Computed values

Task: estimate the r2SCAN+rVV10 result for the etch step (*Si)SiI3 + HCl(g) → *SiH + SiI3Cl(g) (HCl breaking the last Si-Si back bond) on Si(111), with one H on each top Si atom (1.15 nm² cell).
Answer: r(Si–H) (newly formed bond, product) 1.49 Å

Task: estimate the r2SCAN+rVV10 result for the reaction O-SiMe2(NMe2)* + H2 → O-SiHMe2* + HNMe2 (co-reactant's ligand exchange; following O-H* + SiMe2(NMe2)2 → O-SiMe2(NMe2)* + HNMe2; the grafted Si is bonded to one O of the surface) on OH-terminated α-cristobalite SiO<sub>2</sub>(101), 4.9 single SiOH/nm² (1.63 nm² simulation cell).
Answer: product-state bond length of the newly formed Si–H bond 1.49 Å